First-principles data

[HISS] wurtzite gallium mononitride, Cr_{Ga} defect, spin-polarized, total moment 3 μB at charge state 0 and 4 μB at charge state -1 (remark: such barriers missed their lab check, and real ones can be far lower): classical capture barrier from the configuration-coordinate curves (electron capture at charge 0) = 0.00 eV, Marcus capture barrier (electron capture at charge 0) = 0.00 eV, Marcus capture barrier (hole capture at charge -1) = 1.67 eV